near-interfacial As-centered dangling bond (back-bond atoms: 2 Ga) in Al₂O₃-covered, As-terminated GaAs(001), at a depth of 0.7 Å in GaAs, measured from interface 1 between its upper As-terminated (001) face and Al₂O₃ by HISS (remark: one site in one model; the same calculation in HSE06 failed its lab check on Si and SiC) -> transition level above valence band of GaAs (+1/-1) 1.03 eV
Ga on As's site near the interface of pseudomorphic Al0.25Ga0.75As on GaAs(001), at a depth of 4.9 Å in the Al₀.₂₅Ga₀.₇₅As from interface 1, with 1 Al + 3 Ga as nearest neighbors by DFT-r2SCAN (remark: one site in one model; the same calculation in HSE06 missed its lab check) -> transition level above valence band of GaAs (0/-1) 0.19 eV, transition level above valence band of GaAs (-1/-2) 0.55 eV
As dangling bond with three Ga back bonds close to the interface of HfO₂ on (110) GaAs, 1.1 Å into GaAs from interface 2, the lower-side (110) GaAs–HfO₂ interface by DFT-HSE06 (remark: one site in one model; one charge is only metastable; this method failed its lab check on Si and SiC) -> transition level above valence band of GaAs (+1/0) -0.59 eV, transition level below conduction band of GaAs (+1/0) 1.84 eV, transition level above valence band of amorphous HfO2 (+1/0) 2.52 eV, transition level below conduction band of amorphous HfO2 (+1/0) 3.04 eV